Compound, Symmetry, System, Functional, Remark, Result
W3MoS4Se4, P3m1, -2.4% uniaxial strain along [1-100], GFN1-xTB (tight binding), -, theoretical band gap 1.17 eV
cubic MgZnGa4O8, #216, -, SevenNet-l3i5 (machine-learned potential), -, shear modulus (VRH average) 70.66 GPa; E_Hill 185.4 GPa; c11 221.5 GPa; c12 135.6 GPa; c44 98.62 GPa; Hill-averaged Poisson ratio 0.312
trigonal PbRuPAs, #156, -, DFT (LDA), -, DOS near E_F (about ±0.2 eV) 0.546 states/eV per atom; ⟨v_F⟩ 5.222 10⁵ m/s
tetragonal IrNi2Si6, #139, -, SevenNet-l3i5 (machine-learned potential), -, c44 31.10 GPa; Hill-averaged Poisson ratio 0.429; isotropic aggregate V_P 5.643 km/s; v_t (polycrystal) 1.983 km/s; Debye temperature from elastic constants 277.6 K
InAl2, P-3m1, -, SCAN, doubtful: it includes the strain energy of another functional's geometry, E_f 0.13 eV atom⁻¹
BiSbTe3, -, sheet, HSE06@PBE, -, theoretical band gap 1.24 eV
MgGeN2, R-3m, +0.8% uniaxial strain along [0001], DFT-PBE, -, lowest zone-center optical phonon frequency (negative if imaginary) 198.7 cm^-1; ⟨ε_∞⟩ 6.414; isotropically averaged refractive index n(λ → ∞) 2.533; extraordinary minus ordinary refractive index -0.210
orthorhombic PbMg2SeTe2, #44, +2% uniaxial strain along [010], BLYP+D3, -, theoretical band gap 1.52 eV